DFT results

We ran r²SCAN on an O atom (bonded to 1 In and 2 Ga; 1.93 Å from the defect) at interstitial H (charge +1; as a hydroxyl; nearest metals Ga at 2.4 Å, In at 2.6 Å, Ga at 2.7 Å, Ga at 2.7 Å and In at 3.2 Å) in amorphous In-Ga-Zn-O (In:Ga:Zn = 3:2:1) (remark: not checked against measurements; a learned potential made the glass; without the cell's charged background, about 0.2 eV higher per unit of positive charge; with the core hole its sign may differ) and found that its initial-state O 1s binding-energy shift (relative to its element's mean in the defect-free film) is 0.25 eV and its initial-state O 1s binding-energy shift (relative to the same atom without the defect) is 0.30 eV. When an O atom (bonded to 2 In and 1 Ga; 3.27 Å from the defect) at an O vacancy holding two H (charge +2; as one H on metal and a hydroxyl; the missing O was bonded to 1 In and 2 Ga; nearest metals Ga at 1.8 Å, Ga at 1.9 Å, In at 2.3 Å, Ga at 3.1 Å and Ga at 3.3 Å) in amorphous InGaO_x (In/Ga = 1/5) is calculated with r²SCAN (remark: not checked against measurements; a learned potential made the glass; without the cell's charged background, about 0.2 eV higher per unit of positive charge; with the core hole its sign may differ), the initial-state O 1s binding-energy shift (relative to its element's mean in the defect-free film) is -1.01 eV and the initial-state O 1s binding-energy shift (relative to the same atom without the defect) is 0.28 eV.